DFT results

HSE06 ΔSCF on r2SCAN+rVV10 geometries predicts that a surface Si atom (bonded to 3 O, and to O of the adsorbate; 1.2 Å below the adsorbate-free surface's top heavy atom) beside reacted iPrOH (split into C3H7O (on Si) and H (on O)) on dehydrated a-SiO2 surface carrying free OH groups (1.4 per nm²) alongside strained, exposed Si atoms (surface coverage 0.69 nm⁻²) (remark: its lab check passed, but had no case like this; one small patch, and a learned potential made the glass; the surface is metastable, as it has a lower form; other products may be lower) has a BE(Si 2p3/2) relative to E_vac of the surface prior to adsorption (single-line experimental calibration) of 108.97 eV and an EB(Si 2p3/2) − EB(substrate Si 2p3/2) of 0.12 eV. r2SCAN+rVV10 gives a vacuum-separated HfO2 (110) slab containing 6 cation planes and constructed from the tetragonal structure (space group P42/nmc) (indices for (a, b, c) = (3.6, 3.6, 5.2) Å, 3 H2O(ads) per 26 Å² on each side) (remark: not checked against measurements) a surface stress component parallel to the 5.04 Å lattice vector (positive = tensile) of -0.90 N/m, a surface stress ⊥ 5.04 Å cell edge (+ tensile, − compressive) of 0.25 N/m and a magnitude of the surface shear stress along the 5.04 Å cell edge of 0.01 N/m.